{"compound": "isolated Mo adatom on Al(111) with 25% Cu in the top layer", "method": "r2SCAN+rVV10", "remark": "the adatom is metastable, as it's lower once it enters or rearranges the surface; the adatom is partly embedded, or the surface buckles under it; functionals disagree on its spin; the added element's arrangement is assumed", "energy change on exchange with a surface atom [eV]": -1.748}
{"compound": "Si monomer on Rh(110)", "method": "GGA-PBEsol", "energy change on exchange with a surface atom [eV]": 0.211}
{"compound": "a single Zr adatom on W(211)", "method": "GGA-PBEsol", "energy change on exchange with a surface atom [eV]": 0.356}
{"compound": "single Cu adatom on Ru(1 ML, pseudomorphic)/Ta(110)", "method": "GGA-PBEsol", "remark": "the clean slab's structure differs between functionals; the added element's arrangement is assumed", "energy change on exchange with a surface atom [eV]": 0.450}